DFT results

[DFT-r2SCAN] IrSi (Pnma), vacancy-assisted Ni migration, Ir sublattice, paired with V_Ir, lattice parameters b < a < c: q_Bader(Ni) at the transition state = -0.22 e, μ(Ni) at the transition state = 0 μB, transition-state relaxation volume = -2.0 Å3, minimum Ni-Si distance at the transition state = 2.25 angstrom, minimum Ni-Ir distance at the transition state = 2.65 angstrom
[DFT-r2SCAN] Ni interstitial in a-Si2N2O, net charge 0, mean of the cells (remark: a learned potential made the glass): Bader atomic charge of Ni at the migration starting point = 0.01 e, total magnetic moment in the initial state of migration = 0.0 μB, nearest-neighbor distance of Ni in the initial state of migration = 1.92 angstrom, strain energy of the glass in the initial state of migration = 1.31 eV
[DFT-r2SCAN] Ni interstitial in a-Ga2O3, charge +3 e, most stable site in each amorphous cell, cell-averaged (remark: a learned potential made the glass): Bader effective charge of Ni, positive for electron loss = 1.42 e, net spin magnetization = 2 μB